Computed values

| crystal | space group | system | functional | surface energy [J/m2] |
|---|---|---|---|---|
| Mg4V2O9 | P-3c1 | (0001) surface | r2SCAN | 0.98 |
| Sc15VRu8OsPt7 | R3m | (10-10) surface | PBEsol | 2.15 |